Computed values

- As1 Ge2 S2 (space group C2/m), mobile holes (h⁺): r2SCAN + spin-orbit coupling (remark: The undoped crystal's own electrons and holes change the coefficient by 10 μV/K or more up to 10²¹ per cm³ at 300 K, up to 10²¹ at 600 K and up to 10²¹ at 900 K, and the second set's often at heavier doping and lower temperature too. Those values hang on the overlap, and on giving electrons and holes the same relaxation time. r2SCAN can close a real gap. HSE06 gives these bands no gap) absolute Seebeck coefficient S(T = 600 K) at doping level N = 1e+18 cm⁻³ 11 uV/K, absolute Seebeck coefficient S(T = 600 K) at doping level N = 1e+19 cm⁻³ 11 uV/K, absolute Seebeck coefficient S(T = 600 K) at doping level N = 1e+20 cm⁻³ 10 uV/K, absolute Seebeck coefficient S(T = 600 K) at doping level N = 1e+21 cm⁻³ 4 uV/K
- CsAlSiO4 (space group Pna21), electrons: HSE06 + spin-orbit coupling absolute Seebeck coefficient S(T = 900 K) at doping level N = 1e+18 cm⁻³ -527 uV/K, absolute Seebeck coefficient S(T = 900 K) at doping level N = 1e+19 cm⁻³ -331 uV/K, absolute Seebeck coefficient S(T = 900 K) at doping level N = 1e+20 cm⁻³ -150 uV/K
- As1 Be1 P1 Sn1 (space group Cc), mobile holes (h⁺): HSE06 + spin-orbit coupling absolute Seebeck coefficient S(T = 300 K) at doping level N = 1e+18 cm⁻³ 367 uV/K, absolute Seebeck coefficient S(T = 300 K) at doping level N = 1e+19 cm⁻³ 192 uV/K, absolute Seebeck coefficient S(T = 300 K) at doping level N = 1e+20 cm⁻³ 92 uV/K, absolute Seebeck coefficient S(T = 300 K) at doping level N = 1e+21 cm⁻³ 35 uV/K
- Ga2 Se6 Zn3 (space group R3), T = 600 K: r²SCAN lattice thermal conductivity 2.9 W m-1 K-1, isotopically pure lattice thermal conductivity 2.9 W m-1 K-1, κ_lat (grain size 100 nm) 1.7 W m-1 K-1, lattice thermal diffusivity (D_lat) 1.7 mm²/s, isochoric heat capacity per unit volume 1.71 MJ/(m³ K), anharmonic phonon linewidth as a percentage of phonon frequency (weighted by heat capacity) 3.2